Simulation summary

- F6 Ni2 Pd1 (space group #136): r2SCAN+U formation energy from the elements -2.00 eV per atom
- Au2 Ba5 Rh2 (space group #64): r²SCAN Drude plasma frequency 1.58 eV, rms Fermi velocity ⟨v_F²⟩^(1/2) 2.08 ×10⁵ m/s, ρ_0 × λ 44.4 ×10⁻¹⁶ Ω m², lowest plasma frequency ω_p 1.44 eV, largest intraband plasma frequency 1.72 eV, product of resistivity and electron mean free path along the most favourable axis 38.7 ×10⁻¹⁶ Ω m²
- Mg1 Pd5 Zn2 (space group #139): r²SCAN closest Pd–Zn contact distance 2.59 Å, closest Mg–Pd contact distance 2.78 Å, shortest Pd–Pd distance 2.78 Å
- Bi2 S1 Sr4 (space group #64): r2SCAN shifted to the HSE06 gap + spin-orbit coupling calculated E_onset − E_g 0.20 eV, direct absorption edge (α = 10 μm⁻¹) 1.53 eV, coefficient of direct absorption for 589 nm light 26 per μm, ideal solar cell efficiency for a 0.5 μm thick absorber with direct absorption only 19.0 %